formula  space group  theory  result
Ga<sub>2</sub>HgS<sub>2</sub>Se<sub>2</sub>  P1  r²SCAN  cell length a 5.684 Å; b 5.723 Å; lattice constant c 6.593 Å; crystallographic density D<sub>x</sub> 5.428 g cm⁻³; average nearest-neighbor distance ⟨d<sub>NN</sub>⟩ 2.368 Å
MnZnGa<sub>4</sub>O<sub>8</sub> (manganese zinc gallium oxide)  F-43m  r²SCAN  cell length a 8.404 Å; crystallographic density D<sub>x</sub> 5.899 g cm⁻³; average nearest-neighbor distance ⟨d<sub>NN</sub>⟩ 1.993 Å; minimum first-shell distance around Zn 1.991 Å; maximum first-shell bond length around zinc 1.991 Å